{"compound": "4H-SnS2", "space_group": "P6_3mc", "system": "Be dopant on a Sn site, 1 in 8", "method": "SCAN+rVV10", "remark": "doubtful: it includes the strain energy of another functional's geometry", "substitution energy E_sub [eV]": 0.32}
{"compound": "Ca4In2O", "space_group": "I4_1/amd", "system": "(001) face, 20.5 Å film", "method": "vdW-DF-cx", "remark": "doubtful: it includes the strain energy of another functional's geometry", "surface formation energy [J/m^2]": 0.93}
{"compound": "Ga2Al4AsSb5", "space_group": "C2", "system": "neutral Sb vacancy (site 1 of 5), 36-atom cell, from the pure elements", "method": "GGA-PBEsol", "formation enthalpy [eV]": 3.03}
{"compound": "YNiZn3", "space_group": "P2_1/m", "system": "(010) face, 6.0 Å film", "method": "GGA-PBEsol", "E_vac − EF [eV]": 3.73}
{"compound": "FrCuO", "space_group": "Cmcm", "system": "F substituting for O, 12.5% F", "method": "r²SCAN", "lattice constant a [Å]": 6.207, "cell parameter along the b axis [Å]": 10.65, "cell parameter along the c axis [Å]": 4.996, "doped-site bond distance d_avg, averaged over the 2 nearest neighbours [Å]": 1.982, "relative change in volume per atom [%]": 1.498}
{"compound": "Ni8Sn2Sb", "space_group": "Immm", "system": "neutral Sn-site vacancy, 33-atom cell", "method": "r²SCAN", "mean density of states in a window of roughly ±0.4 eV centred on EF [states/eV per atom]": 0.911}
{"compound": "Sr2PdAg", "space_group": "P2_1/m", "system": "neutral Ag-site vacancy, 32-atom cell, from the pure elements", "method": "SevenNet-0 (machine-learned potential)", "formation enthalpy [eV]": 0.45}
{"compound": "La2Cu3Si", "space_group": "P63/mmc", "system": "neutral Cu vacancy, 36-atom cell", "method": "HSE", "mean density of states in a window of roughly ±0.4 eV centred on EF [states/eV per atom]": 0.339}